| crystal | system | functional | remark | kinetic energy of the transmitted Ar [eV] | share of its energy that the transmitted Ar keeps [%] |
|---|---|---|---|---|---|
| amorphous SiO₂ with 2.1 OSiMe3 and 2.1 OH groups per nm² | one impact of a neutral 50 eV Ar atom, normal incidence, b(H) = 1.65 Å and b(O) = 0.92 Å, with H 1.5 Å above and O 1.2 Å below the top, Ts = 0 K | r2SCAN molecular dynamics | not checked against measurements; the total energy wasn't well conserved; the slab is thin for this impact; one trajectory, not a mean; a learned potential made the glass | 3.07 | 6.1 |